Simulation summary

GaN(10-10) (clean surface), B atom (in B2H6; bonded to 4 H) of reacted B2H6 (rearranged), 1.01 nm⁻² coverage | r2SCAN ΔSCF on r2SCAN+rVV10 geometries (remark: its lab check passed, but had no case like this; other products may be lower) | B 1s binding energy (referenced to the vacuum level of the adsorbate-free surface, calibrated to one measured line) 193.99 eV
(001) facet of monoclinic-phase HfO2, fluorinated to 7.6 bridging F per nm², B atom (bonded to 4 H and B; 2.5 Å above the adsorbate-free surface's top heavy atom) of intact adsorbed B2H6, 0.95 nm⁻² coverage | PBEsol ΔSCF on r2SCAN+rVV10 geometries (remark: its lab check passed, but had no case like this; one of several forms of this termination; the surface is metastable, as it has a lower form; at best metastable, as a reacted form is lower) | B 1s binding energy (referenced to the vacuum level of the adsorbate-free surface, calibrated to one measured line) 196.19 eV
TiN(100) (clean surface), B atom (in B2H5; bonded to 3 H and B, and to Ti of the surface) of the adsorbed product of the step B2H6 → H* + B2H5* (B2H6 dissociates at its B-H bond), 0.86 nm⁻² coverage | PBEsol ΔSCF on r2SCAN+rVV10 geometries (remark: its lab check passed, but had no case like this; the product may have lower forms) | EB(B 1s) (EF = 0, calibrated to one experimental line) 189.66 eV
hydroxyl-terminated α-Al2O3(0001) at a bridging OH coverage of 15.3 nm⁻², B atom (bonded to 3 O of the surface) of the adsorbed product of the step O-H* + (O)2BCl* → (O)3B* + HCl (earlier: BCl3 binds at O-H and loses Cl as HCl, then the grafted group loses Cl as HCl to another O-H), 0.73 nm⁻² coverage | r2SCAN ΔSCF on r2SCAN+rVV10 geometries (remark: its lab check passed, but had no case like this; the product may have lower forms) | B 1s binding energy (referenced to the vacuum level of the adsorbate-free surface, calibrated to one measured line) 196.24 eV
HfO2 film on the Si(001) substrate, added B atom (bonded to 1 O at 1.36 Å and 2 Si at 2.08 Å; 0.9 Å into the Si from the interface) at a Si dangling bond (backed by two Si and one O) with B in place of the Si (charge 0; 0.9 Å into the Si from the interface) in a stack | PBEsol ΔSCF on HSE06 geometries (remark: atoms' shifts narrowly missed their lab check; one small model of the interface) | B 1s BE (vs. Si VBM, calibrated to one measured peak) 190.30 eV